First-principles data

formula	symmetry	system	method	remark	result
tin titanium oxide (Sn2TiO4)	P42/mbc	Te substituting for Ti, 1 in 4	r²SCAN	doubtful: it includes the strain energy of another functional's geometry	energy of substitution 7.86 eV
intermetallic IrCo	I41/amd	-	PET-OMat-S (machine-learned potential)	-	polycrystalline shear modulus in the Voigt-Reuss-Hill approximation 147.7 GPa; isotropic Young's modulus in the Voigt–Reuss–Hill (VRH) scheme 348.7 GPa; C11 315.6 GPa; C12 128.6 GPa; C13 105.8 GPa; C33 327.2 GPa